Calculated properties

Task: estimate the hybrid DFT (HSE06) result for Sn$_{2}$SiGe$_{3}$(0 1 0) (space group Cm, monoclinic) (4.3 Å thick hydrogen-passivated film).
Answer: CBM depth below vacuum 2.98 eV

Task: estimate the DFT-PBEsol result for SrCa$_{3}$O$_{4}$(0 1 0) (space group C2/m, monoclinic) (3.4 Å thick layer).
Answer: CBM depth below vacuum 1.39 eV

Task: estimate the DFT-PBE result for Bi$_{2}$Se$_{3}$(1 0 0) (space group Pnma, orthorhombic) (11.7 Å thick layer).
Answer: CBM depth below vacuum 4.58 eV

Task: estimate the DFT-PBEsol result for w-BN(11$\bar{2}$0) (7.6 Å thick layer).
Answer: CBM depth below vacuum 2.76 eV
Measurements on BN (cubic, F-43m) find an electron affinity of -0.3 eV.